Calculated properties

[PBE] NiCu2, (010)-oriented film, t ≈ 7 Å, outermost Cu atoms replaced with Au: mean nearest-neighbour distance = 2.483 angstrom, distance between the outermost atomic planes = 5.994 angstrom, shortest interatomic distance between a substituted site and the remainder of the film = 2.469 angstrom
[PBE0] rosiaite (PbSb2O6), W-on-Sb substitution, 1-in-12 replacement: computed energy of the lowest unoccupied state relative to the highest occupied state = 2.089 eV, net spin magnetization integrated over the cell = 1 Bohr magnetons, max. atomic spin moment m_s = 0.418 Bohr magnetons
[PBE+D3(BJ)] 1T-TiSe2, two-dimensional structure, 2-layer-thick film: cleavage energy E_cl = 0.59 J m⁻²
[PBE] Ti4CN (C2/m): formation energy from the elements = -1.00 eV per atom